First-principles data

With r2SCAN meta-GGA, we obtain for Ca$_{2}$Au$_{4}$In$_{3}$ in Cmce an interband ε$_{2}$ at 0.5 eV of 120, an interband ε$_{2}$ at 0.75 eV of 71, an interband ε$_{2}$ at 1 eV of 52, an interband ε$_{2}$ at 1.25 eV of 34, an interband ε$_{2}$ at 1.5 eV of 24 and an interband ε$_{2}$ at 2 eV of 14. With r2SCAN meta-GGA, we obtain for CaPtZnGa$_{2}$ in Imm2 an interband ε$_{2}$ at 0.5 eV of 47, an interband ε$_{2}$ at 0.75 eV of 27, an interband ε$_{2}$ at 1 eV of 28, an interband ε$_{2}$ at 1.25 eV of 30, an interband ε$_{2}$ at 1.5 eV of 27 and an interband ε$_{2}$ at 2 eV of 20. Calculations on Y$_{4}$SnBiSe$_{2}$ in P2/m with r2SCAN+rVV10 yield an interband ε$_{2}$ at 0.5 eV of 2.6, an interband ε$_{2}$ at 0.75 eV of 5.6, an interband ε$_{2}$ at 1 eV of 7.1, an interband ε$_{2}$ at 1.25 eV of 8.2, an interband ε$_{2}$ at 1.5 eV of 8.5 and an interband ε$_{2}$ at 2 eV of 9.4. With r2SCAN meta-GGA, we obtain for LaAu$_{4}$Ge in Cmcm an interband ε$_{2}$ at 0.5 eV of 87, an interband ε$_{2}$ at 0.75 eV of 60, an interband ε$_{2}$ at 1 eV of 38, an interband ε$_{2}$ at 1.25 eV of 27, an interband ε$_{2}$ at 1.5 eV of 21 and an interband ε$_{2}$ at 2 eV of 19. Calculations on ThCr2Si2-type LaNi$_{2}$As$_{2}$ with r2SCAN meta-GGA yield an interband ε$_{2}$ at 0.5 eV of 52, an interband ε$_{2}$ at 0.75 eV of 46, an interband ε$_{2}$ at 1 eV of 30, an interband ε$_{2}$ at 1.25 eV of 22, an interband ε$_{2}$ at 1.5 eV of 16 and an interband ε$_{2}$ at 2 eV of 10. Calculations on Li$_{8}$HgGa$_{2}$ in R-3m with r2SCAN meta-GGA yield an interband ε$_{2}$ at 0.5 eV of 61, an interband ε$_{2}$ at 0.75 eV of 46, an interband ε$_{2}$ at 1 eV of 23, an interband ε$_{2}$ at 1.25 eV of 17, an interband ε$_{2}$ at 1.5 eV of 11 and an interband ε$_{2}$ at 2 eV of 3.8. Calculations on MnAu6Ge in I4/mmm with r2SCAN meta-GGA yield an interband ε$_{2}$ at 0.5 eV of 74, an interband ε$_{2}$ at 0.75 eV of 51, an interband ε$_{2}$ at 1 eV of 44, an interband ε$_{2}$ at 1.25 eV of 33, an interband ε$_{2}$ at 1.5 eV of 22 and an interband ε$_{2}$ at 2 eV of 15. With r2SCAN meta-GGA, we obtain for V$_{5}$Ru$_{4}$Rh in P4/mmm an interband ε$_{2}$ at 0.5 eV of 70, an interband ε$_{2}$ at 0.75 eV of 43, an interband ε$_{2}$ at 1 eV of 33, an interband ε$_{2}$ at 1.25 eV of 31, an interband ε$_{2}$ at 1.5 eV of 29 and an interband ε$_{2}$ at 2 eV of 30.